[PBEsol] Ti4NiRh (space group P4/mmm), -1% biaxial strain parallel to (001) (remark: doubtful: the average over energy may be far from the value at the Fermi level itself, and can even change the other way): electronic DOS in a window of about ±0.2 eV centered on the Fermi energy = 0.674 states/eV per atom